Calculations on Fe on Al's site in wurtzite AlN in P63mc (charge -1, spin 2, about Cs symmetry, nucleus: Al with 4 N at 1.84 to 1.91 Å, 3.11 Å from the atom with the most spin, mean of 2 alike) with HSE yield a quadrupole coupling eQVzz/h of ²⁷Al of -4.47 MHz, a field-gradient asymmetry η of 0.40, a net spin on the atom (in its Voronoi cell) of 0.008 electrons, a net s spin on the atom (in its PAW sphere) of 0.001 electrons, a net p spin on the atom (in its PAW sphere) of 0.001 electrons and a net d spin on the atom (in its PAW sphere) of 0.002 electrons. Calculations on C on Al's site next to Y on Al's site in α-Al2O3 in R-3c (charge +2, spin 1/2, about C1 symmetry, nucleus: Al with 5 O at 1.80 to 1.95 Å, 1.85 Å from the atom with the most spin) with PBEsol on HSE06 geometries yield a quadrupole coupling eQVzz/h of ²⁷Al of 6.25 MHz and a net spin on the atom (in its Voronoi cell) of -0.002 electrons.